The band of the Si-O stretch of OH bonded to Hf and Si (mixed with the motion of the slab's own bonds; one mode per cell) at the reacting site before the step O-HfCl3* + N2H4 → O-HfCl2(NHNH2)* + HCl (earlier: HfCl4 binds at O-H and loses Cl as HCl) on SiO2(101) (α-cristobalite, 4.9 single silanols/nm²) (cell covering 1.6 square nanometres) was studied in rev-vdW-DF2 (remark: such values missed their lab check in r2SCAN+rVV10; less sure, as it couples to atoms that were held), where its harmonic wavenumber equals 801 cm-1.

The band of the antisymmetric Sn-H stretch of SnH3 bonded to Si (one mode per cell) at the reacting site after the step SnH4(g) → SnH3* + H* (at the two atoms of one dimer (bare Si and bare Si)) on silicon (001) (clean, 2x1 reconstruction) (cell covering 2.4 square nanometres) was studied in r2SCAN+rVV10 (remark: the product may have lower forms), where its harmonic wavenumber equals 1921 cm-1, its anharmonic wavenumber (Morse estimate) equals 1857 cm-1 and its harmonic wavenumber with D in place of H equals 1366 cm-1.